Compound; Symmetry; Case; Functional; Result
orthorhombic MoPt₂; #63; W on the Mo site, 1 in 12; r2SCAN+SOC; electronic DOS in a window of about ±0.4 eV centered on the Fermi energy 0.554 states/eV per atom
trigonal Nb₂Mo₂S₇Se; #156; neutral S vacancy defect (site 7 of 7), 36-atom cell; r2SCAN+D3(BJ); "average outward breathing displacement of the defect's nearest neighbours 0.098 Å; displacement d_max of the most displaced host atom 0.124 Å"
Ca2LaInSe3S; Pm; -; hybrid DFT (HSE06); calculated band gap 0.42 eV
PbSnSTe; Pmm2; -; DFT (r2SCAN); ΔEf -0.42 eV/atom